Simulation summary

Compound & Symmetry & System & Theory & Remark & Result & measured \\
\hline
hexagonal CuZn$_3$ intermetallic & P6$_3$/mmc & (0001) surface, 8.6 Å film & PBEsol & - & average DOS within approximately ±0.2 eV of the Fermi level 0.266 states/eV per atom & - \\
tetragonal lithium copper oxide LiCuO (100) & I4/mmm & 8.5 Å film & PBEsol & - & work function Φ 5.39 eV & - \\
trigonal GeGa$_2$Sb$_2$Te$_7$ & P3m1 & neutral Te monovacancy (V$_{\mathrm{Te}}$) (site 1 of 7), 36-atom cell & r²SCAN+rVV10 & - & average outward displacement of the defect's nearest neighbors 0.023 Å; greatest distance moved by any host atom 0.242 Å & - \\
NaCrSe2 & R-3m & (11-20) surface, 5.5 Å film & LDA & - & largest atomic spin magnetic moment 2.960 μ_B & - \\
monoclinic ordered MgGe$_{0.5}$Si$_{0.5}$N$_2$ & Pc & - & PBEsol & - & bulk modulus B 166 GPa & - \\
RuCuAl2 & P4/mmm & (110) surface, 6.4 Å film & PBE & doubtful: it includes the strain energy of another functional's geometry & surface energy σ 1.58 J m⁻² & - \\
Rb4HCl3 & P4/mmm & (110) surface, 12.9 Å film & HSE06@PBE & - & calculated E$_{gap}$ 3.87 eV & - \\
monoclinic Mn$_3$Co$_2$Ni$_7$ intermetallic & P2/m & - & r2SCAN & - & cell length a 5.031 Å; lattice parameter b 3.589 Å; c-axis lattice parameter 7.871 Å; mass density 8.461 g/cm³; average nearest-neighbor distance 2.497 Å; β angle of the conventional unit cell 106.7 deg & - \\
hcp Co & P63/mmc & (0001) surface, 14.1 Å film & PBE & - & average DOS within approximately ±0.2 eV of the Fermi level 0.894 states/eV per atom; spin polarization near the Fermi level -64.96 %; largest atomic spin magnetic moment 1.751 μ_B & - \\
tetragonal ordered Hf$_{0.5}$Ti$_{0.5}$O$_2$ & P$\bar{4}$2$_1$m & - & RPBE & - & calculated largest gap near E$_F$ 2.305 eV; calculated occupied-unoccupied gap 2.305 eV & Hf0.5Ti0.5O2 (orthorhombic, Pbcn): optical gap = 3.42 eV (film, annealed, indirect allowed transition, XPS Hf:Ti 0.38:0.62, optical absorption) \\
HfZrTi2Si3Ge & Pm & - & r2SCAN & - & formation energy from the elements -0.80 eV per atom & - \\
tetragonal rhodium oxide RhO$_2$ (001) & P4$_2$/mnm & 4.7 Å film & PBEsol & - & average DOS within approximately ±0.2 eV of the Fermi level 1.072 states/eV per atom & - \\
SrGaAlTe4 & I222 & Cs substituting for Sr, 1 in 4 & RPBE & doubtful: it includes the strain energy of another functional's geometry & ΔE$_{sub}$ 1.89 eV & - \\
1T-TiTe2 & P-3m1 & neutral Ti vacancy, 27-atom cell & rev-vdW-DF2 & - & average DOS within approximately ±0.4 eV of the Fermi level 0.545 states/eV per atom & - \\
orthorhombic SbSeI & Pnma & neutral Se monovacancy (V$_{\mathrm{Se}}$), 24-atom cell, from the pure elements & PBE+D3(BJ) & - & formation enthalpy 1.47 eV & - \\
trigonal hafnium zirconium nitride HfZr$_2$N$_3$ & P$\bar{3}$m1 & O at the N position (O$_{\mathrm{N}}$) (next to 3 Hf and 3 Zr), 1 in 12 & PBEsol & - & average DOS within approximately ±0.4 eV of the Fermi level 0.312 states/eV per atom & - \\